Relaxed structures from a DFT study of these cases:
- N on O's site with added F near the interface of amorphous SiO2 on amorphous InGaZnO4
- N on O's site near the interface of amorphous SiO2 on amorphous InGaZnO4

They can include metastable forms and reference structures, such as a clean host or a free molecule. Learned potentials proposed many of the starting structures, and made any amorphous part.

A periodic cell (FGa20In20NO149Si35Zn20, charge -1, net moment 1 μB), relaxed in r2SCAN:
246
Lattice="11 0 0 0 11 0 0 0 26.3236" pbc="T T T"
O 6.854 4.566 0.021
O 4.744 10.329 0.045
Si 9.299 10.093 0.107
O 7.608 9.993 0.164
O 9.745 0.569 0.422
O 6.703 1.914 0.421
O 1.521 7.509 0.538
O 4.614 3.78 0.574
Zn 0.442 5.809 0.609
Ga 6.265 0.175 0.741
Zn 8.822 2.16 0.65
O 2.137 2.546 0.74
O 2.09 10.481 0.807
In 5.389 5.824 0.961
O 9.545 6.055 1.045
O 6.683 7.459 1.163
O 9.971 9.056 1.186
Zn 2.971 3.917 2.002
In 8.652 7.588 2.014
Ga 0.862 8.753 1.95
In 1.859 1.038 2.206
O 9.006 3.268 2.201
O 1.027 4.778 2.228
O 6.046 10.806 2.497
O 4.274 5.441 2.691
Zn 4.59 9.424 2.76
Ga 10.632 3.675 2.909
O 2.592 8.488 2.875
O 0.694 10.328 3.12
O 5.965 2.917 3.151
O 10.84 7.537 3.151
O 0.426 2.086 3.348
O 3.464 10.947 3.321
O 3.127 2.553 3.432
Zn 7.824 2.562 3.53
Zn 3.567 7.017 3.747
Ga 5.541 4.576 3.819
O 8.12 8.576 3.772
Zn 0.71 5.962 3.929
In 4.997 1.253 3.968
O 7.007 5.695 4.001
Zn 7.355 10.33 3.968
O 8.521 0.873 4.246
O 5.059 8.205 4.219
Ga 2.176 9.896 4.197
O 10.265 4.614 4.527
In 10.612 0.663 4.656
O 2.321 6.193 4.945
Zn 6.754 7.46 4.934
In 9.9 8.224 4.928
Ga 2.558 2.255 5.173
O 5.986 10.881 5.239
O 1.777 0.6 5.391
O 4.705 4.646 5.448
O 7.256 3.178 5.528
In 8.31 5.028 5.554
O 2.633 9.016 5.734
O 10.78 9.871 5.729
O 4.28 1.967 5.921
Zn 4.927 9.308 5.958
O 8.534 7.071 6.058
O 1.827 3.592 6.217
O 10.117 1.922 6.313
Zn 10.854 3.741 6.326
Ga 3.086 5.022 6.276
O 0.067 7.053 6.27
In 7.951 1.363 6.399
Ga 1.78 7.58 6.569
Ga 5.543 3.478 6.707
O 6.176 7.99 6.883
O 8.231 10.416 6.957
In 2.013 10.534 7.263
O 9.45 4.758 7.36
O 2.754 6.328 7.481
O 6.15 1.82 7.647
O 6.581 4.823 7.576
Zn 10.081 10.067 7.552
O 4.224 10.152 7.598
Ga 4.544 0.954 7.665
Ga 9.816 6.758 7.73
Ga 7.555 8.888 7.725
O 3.971 3.932 7.873
O 2.799 1.3 8.207
O 1.604 8.679 8.247
Zn 10.389 1.775 8.371
Zn 5.934 6.608 8.444
O 9.323 8.519 8.431
O 0.369 0.133 8.457
O 8.483 2.194 8.476
Ga 2.424 3.057 8.484
Ga 7.977 4.056 8.601
O 0.607 3.336 8.739
F 8.05 6.524 8.709
O 0.169 6.303 8.988
O 4.404 7.552 9.326
In 2.271 6.961 9.439
O 6.874 9.31 9.405
Ga 6.797 1.488 9.519
O 5.063 0.685 9.732
Ga 10.785 4.685 9.716
In 4.786 9.538 9.719
Zn 4.845 4.204 9.775
O 6.596 3.356 9.906
Zn 0.994 9.642 9.961
O 8.97 4.602 10.123
O 3.163 3.035 10.269
N 3.61 5.612 10.531
O 6.374 6.265 10.578
In 8.583 9.216 10.607
O 2.911 10.096 10.729
O 10.367 10.271 10.783
O 7.757 0.802 10.953
In 3.251 1.105 10.973
O 1.446 8.019 11.149
Ga 8.019 5.844 11.196
O 0.634 4.945 11.349
O 9.931 2.485 11.396
Zn 2.452 4.277 11.525
Ga 4.853 6.648 11.514
O 9.144 7.252 11.574
Ga 10.645 0.83 11.748
In 7.886 2.83 11.73
O 1.364 1.488 11.952
O 4.774 8.463 12.032
O 5.829 2.531 12.376
In 0.245 6.857 12.382
O 7.572 9.341 12.483
Zn 10.729 3.768 12.635
O 7.675 4.722 12.637
In 2.739 8.932 12.729
Zn 7.947 0.237 12.983
O 3.72 1.099 13.056
O 4.634 5.661 13.191
O 9.958 0.007 13.316
O 2.254 6.832 13.424
Ga 5.84 9.199 13.447
Si 5.239 1.512 13.527
O 2.499 4.129 13.454
Zn 8.567 7.955 13.46
O 6.051 0.088 13.568
O 10.307 5.447 13.64
O 10.448 8.364 13.676
O 8.28 2.058 13.848
O 1.402 10.158 13.789
Si 3.15 5.57 13.942
In 1.95 1.897 13.967
In 6.083 4.157 13.954
Si 10.845 9.876 14.111
O 10.923 2.607 14.16
O 6.794 7.846 14.41
O 4.149 9.223 14.48
O 5.241 2.452 14.821
Si 9.466 2.466 14.886
Si 9.784 5.378 15.168
O 9.072 3.955 15.444
O 8.72 6.595 15.431
O 6.356 5.371 15.528
O 3.393 5.606 15.537
Si 7.081 6.764 15.619
O 10.348 10.004 15.66
O 2.207 2.007 15.939
Si 4.106 9.692 16.047
O 0.064 5.549 16.135
O 9.659 1.502 16.167
O 5.399 10.631 16.264
O 2.779 10.496 16.494
O 7.904 10.671 16.609
Si 9.492 10.965 16.633
Si 2.528 0.991 17.117
O 4.44 3.732 17.093
Si 3.615 5.098 17.056
O 6.71 7.421 17.053
O 4.274 8.453 17.063
Si 6.519 0.177 17.273
O 6.365 1.784 17.433
Si 0.591 5.445 17.642
O 2.124 4.927 17.7
Si 5.304 7.499 17.86
O 3.835 1.392 18.008
Si 5.003 2.509 17.956
O 4.49 6.113 17.977
O 10.017 10.726 18.14
O 1.316 0.971 18.188
O 0.526 6.949 18.261
O 10.611 4.489 18.516
O 6.375 10.557 18.769
Si 10.978 0.685 19.013
O 10.104 2.018 19.303
O 5.734 8.072 19.328
O 5.353 3.062 19.45
O 2.551 8.069 19.591
Si 1.099 7.352 19.702
Si 10.357 3.526 19.786
Si 5.815 9.595 19.921
O 0.358 0 20.42
O 4.281 9.918 20.352
O 3.124 4.042 20.454
O 0.11 8.376 20.474
O 1.278 6.009 20.573
O 0.664 3.482 20.73
Si 4.7 3.829 20.691
O 9.112 4.055 20.703
O 5.308 5.32 20.901
Si 3.285 8.762 20.866
Si 1.763 4.576 21.113
Si 0.583 9.69 21.315
O 6.666 9.77 21.278
O 4.018 7.592 21.727
O 2.134 9.48 21.743
O 4.924 2.981 22.05
Si 5.019 6.379 22.089
Si 8.798 3.946 22.288
O 6.463 6.978 22.441
O 7.511 3.013 22.545
O 1.919 4.752 22.705
O 10.772 9.839 22.682
Si 6.705 10.348 22.809
O 6.033 0.818 22.92
O 8.887 8.032 22.861
Si 6.079 2.419 23.025
O 10.127 3.417 23.039
O 8.512 5.404 22.987
O 8.287 10.593 23.119
Si 7.842 6.87 23.234
O 4.381 5.553 23.359
Si 9.406 9.476 23.418
Si 2.918 5.078 23.918
O 6.05 9.34 23.864
O 5.757 2.902 24.54
Si 10.541 3.455 24.61
O 0.717 2.373 24.842
O 2.951 3.712 24.798
O 2.371 6.366 24.751
O 7.573 6.909 24.842
O 9.696 9.434 24.998
O 2.978 0.952 25.127
O 2.818 9.104 25.093
O 10.88 4.952 25.191
Si 2.228 2.391 25.448
O 9.114 3.189 25.373
In 8.687 5.285 25.706
Si 2.736 7.602 25.743
In 6.189 8.457 25.677
Si 3.142 10.503 25.904
Si 5.923 3.23 26.116
O 4.29 7.314 26.238

A periodic cell (FGa20In20NO149Si35Zn20, net moment 2 μB), relaxed in r2SCAN:
246
Lattice="11 0 0 0 11 0 0 0 26.3236" pbc="T T T"
O 6.872 4.576 -0.001
O 4.762 10.336 0.027
Si 9.311 10.105 0.097
O 7.62 10.003 0.17
O 9.768 0.58 0.402
O 6.716 1.921 0.414
O 1.54 7.529 0.524
Zn 8.837 2.166 0.604
O 4.634 3.794 0.568
Zn 0.464 5.823 0.551
Ga 6.272 0.186 0.733
O 2.161 2.561 0.717
O 2.126 10.486 0.821
In 5.396 5.833 0.929
O 9.565 6.066 0.989
O 6.658 7.487 1.143
O 9.987 9.077 1.185
In 8.642 7.587 1.928
Ga 0.894 8.764 1.92
Zn 2.989 3.923 1.982
O 9.013 3.301 2.137
In 1.915 1.064 2.19
O 1.056 4.795 2.178
O 6.041 10.796 2.491
O 4.281 5.457 2.674
Zn 4.614 9.41 2.744
Ga 10.649 3.69 2.826
O 2.688 8.504 2.845
O 5.949 2.882 3.119
O 10.911 7.562 3.126
O 0.724 10.305 3.141
O 0.427 2.088 3.257
O 3.131 2.551 3.425
O 3.521 10.968 3.364
Zn 7.829 2.595 3.459
Zn 3.641 7.029 3.747
O 8.102 8.537 3.689
Ga 5.532 4.544 3.781
Zn 7.443 10.323 3.815
O 6.981 5.675 3.949
Zn 0.766 5.969 3.86
In 5.053 1.243 4.038
O 8.529 0.898 4.135
Ga 2.237 9.899 4.155
O 5.092 8.26 4.313
O 10.277 4.651 4.429
In 10.614 0.676 4.568
In 9.882 8.227 4.846
O 2.362 6.214 4.932
Zn 6.791 7.437 4.917
Ga 2.535 2.233 5.155
O 6.227 10.911 5.28
O 1.7 0.59 5.408
O 4.721 4.58 5.421
O 7.281 3.13 5.472
In 8.305 4.966 5.472
O 2.525 9.074 5.728
O 10.098 10.032 5.739
O 8.535 6.987 5.948
O 4.209 1.857 5.951
Zn 5.111 9.367 6.013
O 1.799 3.623 6.117
O 10.136 1.964 6.185
Zn 10.855 3.774 6.164
O 0.11 7.122 6.166
In 7.944 1.234 6.28
Ga 3.108 4.989 6.27
Ga 1.847 7.544 6.45
Ga 5.555 3.462 6.723
O 6.204 7.992 7.01
O 9.493 4.801 7.3
In 2.051 10.564 7.282
O 2.876 6.399 7.433
O 6.164 1.833 7.558
O 6.64 4.78 7.558
Ga 9.881 6.728 7.558
O 4.221 10.133 7.586
Zn 9.924 10.098 7.669
Ga 4.588 0.935 7.776
O 3.948 3.989 7.789
O 7.887 10.694 7.834
Ga 7.489 8.8 8.055
Zn 10.541 1.842 8.183
O 1.607 8.709 8.242
O 8.634 2.178 8.303
O 9.287 8.38 8.25
O 0.353 0.118 8.398
O 2.849 1.31 8.428
Zn 5.788 6.434 8.367
Ga 8.012 3.936 8.546
Ga 2.565 3.125 8.588
O 0.743 3.333 8.834
O 0.201 6.289 8.876
F 7.683 6.61 9.092
Ga 7.138 1.132 9.203
In 2.189 7.009 9.337
O 4.427 7.392 9.537
Ga 10.784 4.702 9.649
O 5.177 0.588 9.679
O 6.84 3.01 9.835
O 6.822 9.011 9.767
In 4.777 9.468 9.783
Zn 0.97 9.633 9.94
O 8.983 4.635 9.989
O 3.374 3.161 10.382
Zn 5.241 3.728 10.563
O 7.838 0.545 10.834
O 6.043 5.557 10.76
N 3.095 5.763 10.84
O 2.92 10.072 10.754
O 10.415 10.271 10.837
In 3.26 1.091 10.881
Ga 7.911 5.785 11.04
In 8.473 9.472 10.959
O 1.418 8.018 11.139
O 9.865 2.456 11.376
O 0.453 4.938 11.374
Ga 4.738 6.618 11.491
Zn 2.143 4.039 11.588
O 8.906 7.242 11.644
Ga 10.679 0.87 11.746
In 7.836 2.524 11.676
O 1.381 1.663 11.842
O 4.806 8.423 12.065
O 5.746 2.541 12.232
In 0.213 6.873 12.374
O 7.847 4.526 12.53
Zn 10.27 3.907 12.61
In 2.735 8.912 12.741
O 7.649 9.427 12.899
O 3.642 1.167 13.003
O 4.634 5.612 13.196
O 9.995 0.078 13.347
O 2.262 6.817 13.406
O 5.964 0.145 13.521
Si 5.156 1.559 13.456
O 2.462 4.121 13.491
Ga 5.815 9.182 13.523
Zn 7.962 0.2 13.641
Zn 8.545 7.796 13.567
O 10.435 8.399 13.632
O 10.253 5.555 13.694
O 1.407 10.183 13.74
In 1.891 2.002 13.948
In 6.217 4.202 13.906
Si 3.153 5.55 13.946
O 8.234 2.082 13.987
O 10.861 2.711 14.081
Si 10.86 9.894 14.096
O 6.653 7.711 14.426
O 4.125 9.229 14.491
O 5.255 2.543 14.703
Si 9.493 2.532 14.942
Si 9.785 5.45 15.233
O 9.098 4.013 15.51
O 3.387 5.627 15.541
O 8.689 6.654 15.468
O 6.42 5.274 15.586
Si 7.029 6.723 15.669
O 10.363 10.017 15.652
O 2.157 2.002 15.923
Si 4.092 9.698 16.062
O 9.766 1.537 16.182
O 0.074 5.642 16.163
O 5.413 10.615 16.236
O 2.77 10.507 16.49
O 7.92 10.769 16.481
Si 9.527 -0.001 16.625
Si 2.498 1 17.11
O 4.42 3.732 17.071
Si 3.597 5.1 17.056
O 6.673 7.396 17.088
O 4.259 8.465 17.081
Si 6.53 0.191 17.235
O 6.338 1.79 17.403
O 2.109 4.918 17.699
Si 0.599 5.494 17.67
Si 4.983 2.52 17.949
Si 5.268 7.501 17.894
O 3.813 1.404 17.989
O 4.456 6.114 17.992
O 9.972 10.75 18.149
O 1.289 0.956 18.182
O 0.575 6.997 18.281
O 10.587 4.548 18.513
O 6.447 10.528 18.712
Si 10.95 0.71 19.021
O 10.093 2.061 19.277
O 5.721 8.085 19.345
O 5.355 3.078 19.432
O 2.597 8.124 19.601
Si 1.155 7.392 19.722
Si 10.341 3.567 19.774
Si 5.856 9.618 19.902
O 4.331 9.982 20.335
O 0.313 0.034 20.433
O 3.117 4.002 20.44
O 0.16 8.402 20.501
O 1.347 6.034 20.565
O 0.651 3.521 20.708
Si 4.699 3.846 20.678
O 9.099 4.092 20.695
O 5.258 5.359 20.871
Si 3.327 8.837 20.869
Si 1.776 4.582 21.1
O 6.72 9.799 21.248
Si 0.608 9.733 21.327
O 4.049 7.668 21.743
O 2.174 9.579 21.725
O 4.949 3.012 22.039
Si 5.019 6.416 22.072
Si 8.811 3.966 22.283
O 6.487 6.973 22.407
O 7.527 3.035 22.546
O 1.929 4.75 22.693
O 10.81 9.848 22.706
O 8.902 8.049 22.844
Si 6.74 10.371 22.784
O 6.057 0.836 22.891
Si 6.095 2.435 23.013
O 10.15 3.428 23.006
O 8.535 5.418 23.011
O 8.319 10.614 23.109
Si 7.853 6.891 23.221
O 4.383 5.591 23.343
Si 9.427 9.487 23.412
O 6.077 9.356 23.828
Si 2.927 5.095 23.902
O 5.764 2.902 24.531
Si 10.565 3.458 24.577
O 2.363 6.379 24.735
O 0.741 2.379 24.816
O 2.974 3.73 24.785
O 7.574 6.933 24.828
O 9.696 9.426 24.996
O 2.993 0.96 25.119
O 2.822 9.123 25.08
O 10.9 4.955 25.158
O 9.133 3.192 25.331
Si 2.249 2.405 25.426
In 6.189 8.478 25.645
In 8.7 5.284 25.65
Si 2.746 7.616 25.718
Si 3.158 10.515 25.893
Si 5.94 3.239 26.103
O 4.299 7.323 26.202

A periodic cell (FGa20In20NO149Si35Zn20, charge +4), relaxed in HSE06:
246
Lattice="11 0 0 0 11 0 0 0 26.3236" pbc="T T T"
O 4.699 10.297 0.026
Si 9.338 10.197 0.134
O 7.676 10.137 0.268
O 6.675 1.923 0.497
Zn 0.33 5.835 0.54
O 1.553 7.468 0.497
O 9.921 0.632 0.649
Zn 8.738 2.188 0.628
O 4.569 3.715 0.636
O 1.941 10.355 0.715
Ga 6.187 0.186 0.752
O 2.031 2.432 0.802
In 5.274 5.8 0.877
O 9.397 6.136 0.913
O 9.996 9.078 1.116
O 6.34 7.729 1.211
In 0.863 0.857 1.643
In 8.462 7.699 1.697
Ga 0.925 8.732 1.801
Zn 2.8 3.782 2.1
O 0.901 4.733 2.099
O 8.956 3.303 2.177
Zn 5.085 8.936 2.449
O 5.926 10.739 2.511
O 4.285 5.536 2.663
O 3.029 8.718 2.672
Ga 10.601 3.629 2.876
O 0.049 7.542 3.011
O 0.717 10.209 3.091
O 5.772 2.826 3.227
O 0.333 1.99 3.28
Zn 7.677 2.611 3.4
O 8.129 8.554 3.514
O 3.13 0.675 3.666
Zn 3.647 7.13 3.675
Ga 5.421 4.546 3.794
O 6.965 5.582 3.811
Zn 0.735 5.904 3.752
Zn 7.49 10.32 3.762
Ga 2.398 9.998 3.895
O 8.459 0.959 4.088
In 5.089 1.089 4.091
O 2.812 3.592 4.052
O 5.182 8.218 4.318
O 10.379 4.511 4.514
In 9.964 8.263 4.63
In 10.517 0.755 4.78
O 2.296 6.357 4.788
Zn 6.862 7.387 4.775
Ga 2.534 2.064 5.014
In 8.406 4.947 5.192
O 6.246 10.82 5.282
O 7.235 3.181 5.53
O 4.806 4.745 5.529
O 2.53 9.215 5.561
O 9.821 10.018 5.635
Ga 2.963 4.876 5.685
O 8.594 6.981 5.69
O 1.388 0.854 5.753
O 4.193 1.881 5.955
Zn 4.978 9.344 5.999
O 0.171 7.312 6.077
In 7.743 1.147 6.188
Ga 1.965 7.614 6.396
O 9.741 1.865 6.478
Zn 10.793 3.587 6.49
O 1.805 3.657 6.489
Ga 5.668 3.517 6.687
O 6.059 8.005 7.037
O 9.326 4.841 7.112
O 3.147 6.341 7.201
Ga 9.914 6.725 7.343
In 1.971 10.568 7.303
O 4.102 10.268 7.549
O 6.149 1.843 7.585
Zn 9.88 9.888 7.557
O 6.489 4.903 7.695
Ga 4.442 1.096 7.77
Zn 5.113 6.41 7.81
O 7.827 10.684 7.842
F 4.1 3.733 7.883
Ga 7.357 8.784 8.046
O 1.769 8.609 8.144
O 9.096 8.206 8.168
Ga 2.162 3.315 8.319
Ga 8.035 4.212 8.389
O 0.208 10.942 8.411
Zn 10.153 1.619 8.507
O 2.788 1.558 8.626
O 0.229 3.222 8.614
O 0.217 6.269 8.606
O 8.262 2.447 9.016
Ga 6.994 0.872 9.124
In 2.206 6.767 9.227
O 5.152 0.509 9.611
O 2.153 4.664 9.602
Ga 10.868 4.774 9.59
O 8.961 5.098 9.694
O 4.311 7.232 9.667
O 6.795 8.911 9.789
In 4.691 9.412 9.762
O 5.878 3.39 10.047
Zn 0.991 9.469 9.958
N 4.887 3.959 10.453
O 2.871 10.093 10.706
O 7.721 0.478 10.778
In 3.303 1.11 10.799
O 3.95 3.205 10.86
O 10.471 10.219 10.911
O 1.55 7.827 11.039
In 8.495 9.464 10.993
Ga 8.327 5.861 11.227
In 7.882 2.51 11.309
O 9.904 2.303 11.411
O 0.251 4.987 11.39
O 6.554 6.066 11.416
Ga 4.969 6.844 11.39
Zn 2.022 4.014 11.456
O 9.193 7.396 11.69
Ga 10.828 0.812 11.81
O 1.488 1.775 11.809
O 4.82 8.62 11.999
O 8.258 4.34 12.3
In 0.271 6.892 12.43
O 6.171 2.681 12.588
Zn 10.209 3.855 12.65
In 2.764 8.933 12.721
O 4.408 5.749 12.817
O 3.803 1.298 12.876
Zn 6.238 4.702 12.892
O 7.734 9.435 12.945
O 10.059 0.114 13.418
O 2.392 4.213 13.371
O 6.105 0.19 13.469
Si 5.29 1.595 13.454
O 2.202 6.933 13.504
Ga 5.875 9.259 13.473
Zn 8.071 0.244 13.683
Zn 8.666 7.884 13.665
O 1.46 10.243 13.675
Si 3.112 5.616 13.829
O 10.268 5.565 13.769
O 10.547 8.425 13.751
In 2.064 2.125 13.914
O 10.924 2.723 14.14
Si 10.95 9.931 14.16
O 6.599 7.676 14.339
O 4.213 9.378 14.437
O 8.285 2 14.557
O 5.117 2.278 14.886
O 6.547 5.073 14.877
Si 9.725 2.515 15.176
Si 9.805 5.476 15.286
O 3.55 5.55 15.399
Si 6.956 6.555 15.428
O 8.615 6.599 15.442
In 6.796 3.153 15.546
O 9.16 4.001 15.693
O 10.477 10.072 15.718
O 2.2 2.034 15.894
Si 4.21 9.784 16.019
O 0.043 5.718 16.241
O 5.568 10.659 16.257
O 10.072 1.568 16.419
O 2.904 10.579 16.499
O 8.077 10.902 16.623
Si 9.705 0.02 16.764
O 6.483 6.858 16.92
O 4.385 8.484 16.931
Si 3.597 5.107 16.963
Si 2.544 1.055 17.097
O 4.672 3.861 17.075
Si 6.64 0.237 17.287
O 6.421 1.924 17.369
O 2.115 4.766 17.515
Si 0.643 5.439 17.698
Si 5.237 7.438 17.792
O 3.862 1.507 17.971
Si 5.003 2.6 18.033
O 4.231 6.193 17.982
O 1.371 1.007 18.2
O 0.723 6.91 18.347
O 10.129 10.69 18.267
O 10.641 4.496 18.549
O 6.461 10.693 18.777
Si 0.073 0.722 19.102
O 5.871 8.13 19.12
O 10.137 2.027 19.35
O 5.409 3.095 19.5
O 2.682 8.056 19.67
Si 10.365 3.543 19.831
Si 1.231 7.354 19.795
Si 5.91 9.601 19.846
O 4.39 9.911 20.298
O 3.139 4.02 20.402
O 0.495 0.068 20.498
O 0.248 8.42 20.506
Si 4.698 3.858 20.736
O 9.121 4.108 20.739
O 1.366 6.022 20.692
O 0.676 3.491 20.752
O 5.284 5.353 20.935
Si 3.397 8.803 20.913
Si 1.803 4.545 21.129
O 6.764 9.727 21.201
Si 0.712 9.729 21.355
O 4.135 7.667 21.807
O 2.265 9.55 21.78
O 4.899 3.017 22.092
Si 5.052 6.393 22.148
Si 8.8 4.001 22.322
O 6.516 6.951 22.491
O 7.472 3.14 22.592
O 1.993 4.589 22.719
O 10.881 9.83 22.714
Si 6.798 10.397 22.692
O 6.107 0.854 22.777
Si 6.079 2.434 23.022
O 10.114 3.401 23.04
O 8.934 8.084 23.006
O 8.375 10.66 22.974
O 8.563 5.443 23.137
Si 7.87 6.931 23.318
O 4.386 5.566 23.409
Si 9.474 9.573 23.398
O 6.15 9.441 23.804
Si 2.922 5.046 23.925
O 5.73 2.792 24.576
Si 10.52 3.419 24.602
O 2.272 6.353 24.653
O 0.697 2.352 24.887
O 2.928 3.738 24.908
O 7.512 6.979 24.923
O 2.818 9.085 25.032
O 9.733 9.742 24.982
O 2.941 0.945 25.181
O 10.804 4.915 25.191
O 9.084 3.12 25.349
Si 2.209 2.394 25.491
In 6.01 8.484 25.53
In 8.62 5.221 25.595
Si 2.695 7.566 25.628
Si 3.087 10.469 25.874
Si 5.86 3.205 26.13
O 4.257 7.237 26.056
O 6.765 4.58 26.305

A periodic cell (FGa20In20NO149Si35Zn20, charge -1, net moment 1 μB), relaxed in HSE06:
246
Lattice="11 0 0 0 11 0 0 0 26.3236" pbc="T T T"
O 6.844 4.573 0.027
Si 9.283 10.089 0.088
O 7.594 9.988 0.159
O 9.723 0.566 0.378
O 6.684 1.918 0.42
O 1.526 7.523 0.543
Zn 8.814 2.163 0.618
O 4.61 3.793 0.56
Zn 0.422 5.83 0.603
Ga 6.247 0.175 0.721
O 2.143 2.532 0.728
O 2.121 10.494 0.807
In 5.374 5.827 0.95
O 9.524 6.076 1.042
O 6.683 7.446 1.122
O 9.959 9.067 1.176
Zn 2.974 3.902 1.996
In 8.634 7.617 1.98
Ga 0.874 8.75 1.961
In 1.872 1.033 2.203
O 9.011 3.247 2.189
O 1.016 4.769 2.209
O 6.028 10.8 2.474
O 4.288 5.439 2.688
Zn 4.586 9.426 2.798
Ga 10.636 3.659 2.889
O 2.607 8.493 2.886
O 10.858 7.538 3.141
O 0.706 10.323 3.107
O 5.952 2.903 3.18
O 0.412 2.061 3.312
O 3.46 10.953 3.345
O 3.111 2.542 3.432
Zn 7.817 2.56 3.515
O 8.123 8.576 3.744
Ga 5.534 4.567 3.832
Zn 3.571 7.012 3.762
Zn 0.723 5.949 3.907
Zn 7.358 10.339 3.939
In 4.992 1.244 3.979
O 6.998 5.673 4.007
O 5.062 8.193 4.245
Ga 2.168 9.901 4.202
O 8.513 0.883 4.256
O 10.274 4.6 4.503
In 10.604 0.674 4.643
Zn 6.769 7.447 4.936
In 9.9 8.204 4.897
O 2.316 6.191 4.952
Ga 2.558 2.242 5.178
O 5.986 10.867 5.214
O 1.754 0.597 5.395
O 7.261 3.199 5.545
O 4.694 4.635 5.459
In 8.344 5.018 5.512
O 2.594 9.027 5.743
O 10.693 9.883 5.685
O 4.276 1.954 5.915
O 8.54 7.043 6.005
Zn 4.956 9.309 5.971
O 1.822 3.596 6.184
O 10.118 1.927 6.3
Zn 10.859 3.741 6.318
Ga 3.074 5.016 6.286
O 0.061 7.077 6.268
In 7.964 1.395 6.403
Ga 1.775 7.579 6.575
Ga 5.543 3.49 6.722
O 6.21 8.009 6.907
O 8.193 10.493 7.07
O 9.444 4.762 7.337
In 2.014 10.535 7.269
O 2.765 6.339 7.481
Zn 10.069 10.067 7.526
O 6.141 1.833 7.644
O 6.544 4.815 7.634
O 4.226 10.157 7.595
Ga 4.542 0.959 7.661
Ga 9.81 6.761 7.714
Ga 7.553 8.927 7.767
O 3.944 3.918 7.876
O 2.797 1.295 8.189
O 1.618 8.684 8.256
O 0.363 0.123 8.436
Zn 10.393 1.776 8.363
O 9.316 8.516 8.399
O 8.483 2.211 8.468
Ga 2.427 3.036 8.519
Zn 5.95 6.632 8.466
Ga 7.977 4.061 8.597
O 0.616 3.337 8.745
F 8.068 6.513 8.697
O 0.18 6.299 8.962
In 2.271 6.966 9.436
O 4.402 7.557 9.386
Ga 6.801 1.486 9.51
O 6.866 9.274 9.456
O 5.064 0.682 9.724
Ga 10.79 4.696 9.704
In 4.773 9.55 9.707
Zn 4.858 4.183 9.767
O 6.611 3.337 9.922
Zn 0.991 9.634 9.969
O 8.982 4.604 10.111
O 3.167 3.012 10.291
N 3.616 5.605 10.515
O 6.378 6.242 10.576
In 8.57 9.257 10.648
O 2.925 10.1 10.749
O 10.366 10.283 10.787
O 7.755 0.786 10.942
In 3.269 1.096 11.019
Ga 8.028 5.838 11.189
O 1.451 8.004 11.154
O 0.621 4.952 11.348
O 9.929 2.467 11.414
Zn 2.428 4.267 11.523
Ga 4.855 6.664 11.486
O 9.131 7.259 11.577
In 7.888 2.808 11.725
Ga 10.664 0.825 11.781
O 1.38 1.478 11.989
O 4.773 8.451 12.068
O 5.852 2.524 12.387
In 0.241 6.86 12.388
O 7.574 9.351 12.516
Zn 10.694 3.777 12.634
O 7.691 4.701 12.618
In 2.747 8.904 12.741
Zn 7.952 0.24 13.018
O 3.731 1.141 13.084
O 4.636 5.649 13.169
O 9.979 10.987 13.331
O 2.262 6.82 13.42
Si 5.258 1.525 13.546
O 2.508 4.131 13.455
Zn 8.564 7.948 13.47
Ga 5.842 9.199 13.471
O 6.048 0.094 13.583
O 10.309 5.453 13.649
O 10.442 8.346 13.684
O 1.409 10.094 13.795
O 8.308 2.051 13.852
In 6.098 4.173 13.935
Si 3.166 5.569 13.936
In 1.972 1.965 13.984
Si 10.856 9.85 14.124
O 10.936 2.618 14.161
O 6.806 7.851 14.436
O 4.164 9.228 14.499
O 5.277 2.48 14.823
Si 9.486 2.461 14.891
Si 9.793 5.373 15.178
O 8.728 6.583 15.445
O 9.092 3.947 15.452
O 6.367 5.373 15.51
O 3.409 5.601 15.529
Si 7.095 6.758 15.631
O 10.344 9.985 15.667
O 2.2 1.982 15.954
O 0.07 5.552 16.141
Si 4.126 9.696 16.061
O 9.684 1.489 16.162
O 5.411 10.642 16.279
O 2.798 10.486 16.515
O 7.912 10.689 16.627
Si 9.502 10.959 16.636
Si 2.536 0.977 17.132
O 4.437 3.736 17.102
Si 3.623 5.106 17.051
O 6.731 7.397 17.071
O 4.308 8.456 17.069
Si 6.527 0.189 17.289
O 6.366 1.793 17.454
Si 0.598 5.452 17.645
O 2.132 4.947 17.692
Si 5.324 7.495 17.866
O 3.84 1.396 18.014
Si 5.001 2.515 17.965
O 4.499 6.119 17.97
O 10.031 10.721 18.139
O 1.337 0.942 18.213
O 0.522 6.952 18.267
O 10.626 4.489 18.515
O 6.383 10.562 18.777
Si 10.987 0.675 19.018
O 10.126 2.016 19.287
O 5.75 8.075 19.329
O 5.34 3.069 19.457
O 2.544 8.077 19.591
Si 1.099 7.353 19.705
Si 10.361 3.521 19.776
Si 5.82 9.596 19.92
O 4.285 9.913 20.345
O 0.337 10.995 20.433
O 3.112 4.023 20.486
O 0.114 8.37 20.485
O 1.289 6.008 20.565
O 0.652 3.491 20.738
Si 4.69 3.824 20.703
O 9.102 4.032 20.679
O 5.285 5.319 20.905
Si 3.283 8.768 20.86
Si 1.752 4.578 21.123
Si 0.583 9.686 21.32
O 6.666 9.781 21.276
O 4.009 7.597 21.72
O 2.138 9.493 21.735
O 4.933 2.974 22.053
Si 5 6.381 22.086
Si 8.792 3.946 22.263
O 6.442 6.976 22.443
O 7.514 3.011 22.538
O 1.891 4.773 22.713
O 10.783 9.817 22.694
O 8.872 8.034 22.837
Si 6.72 10.354 22.802
O 6.048 0.82 22.932
O 8.503 5.412 22.923
Si 6.088 2.419 23.026
O 10.116 3.432 23.029
O 8.303 10.596 23.096
Si 7.836 6.865 23.205
O 4.354 5.561 23.351
Si 9.402 9.466 23.405
Si 2.898 5.086 23.919
O 6.079 9.342 23.857
O 5.768 2.911 24.536
Si 10.523 3.484 24.598
O 0.694 2.403 24.849
O 2.934 3.715 24.789
O 2.364 6.368 24.767
O 7.579 6.891 24.813
O 9.667 9.411 24.987
O 2.942 0.954 25.096
O 2.807 9.109 25.087
O 10.848 4.979 25.181
Si 2.209 2.394 25.437
O 9.1 3.22 25.362
In 8.671 5.298 25.715
Si 2.734 7.612 25.744
In 6.197 8.45 25.654
Si 3.139 10.516 25.882
Si 5.92 3.238 26.111
O 4.288 7.323 26.23
O 4.743 10.354 26.314
